formula & space group & method & compression modulus [GPa] \\
\hline
Sc$_2$TiN$_3$ & I4/mmm & r2SCAN & 235 \\